gaseous RhMe3, name: trimethylrhodium; binary-encounter-Bethe (BEB) theory on Hartree-Fock orbitals with an ωB97M-V threshold (remark: not checked against measurements); total electron-impact ionization cross section at 10 eV: 0.296 Å²
gaseous SH(OiPr), name: hydrido(isopropoxo)sulfur; binary-encounter-Bethe (BEB) theory on G0W0 levels//ωB97X-D3(BJ) (remark: not checked against measurements); total electron-impact ionization cross section at 10 eV: 0.0958 Å²; total electron-impact ionization cross section at 12 eV: 0.549 Å²; total electron-impact ionization cross section at 15 eV: 1.85 Å²; total electron-impact ionization cross section at 20 eV: 4.98 Å²; total electron-impact ionization cross section at 30 eV: 9.65 Å²; total electron-impact ionization cross section at 50 eV: 13.5 Å²
gaseous AsCl2(NEt2), name: dichloro(diethylamino)arsine; binary-encounter-Bethe (BEB) theory on G0W0 levels//ωB97X-D3(BJ) (remark: not checked against measurements); total electron-impact ionization cross section at 10 eV: 0.104 Å²; total electron-impact ionization cross section at 12 eV: 0.842 Å²; total electron-impact ionization cross section at 15 eV: 3.56 Å²; total electron-impact ionization cross section at 20 eV: 9.29 Å²; total electron-impact ionization cross section at 30 eV: 17.3 Å²; total electron-impact ionization cross section at 50 eV: 23.6 Å²
gaseous HMe-amd, name: N,N'-dimethylacetamidine; binary-encounter-Bethe (BEB) theory on G0W0 levels//ωB97X-D3(BJ) (remark: not checked against measurements); total electron-impact ionization cross section at 10 eV: 0.347 Å²; total electron-impact ionization cross section at 12 eV: 0.973 Å²; total electron-impact ionization cross section at 15 eV: 2.31 Å²; total electron-impact ionization cross section at 20 eV: 5.77 Å²; total electron-impact ionization cross section at 30 eV: 10.9 Å²; total electron-impact ionization cross section at 50 eV: 15.3 Å²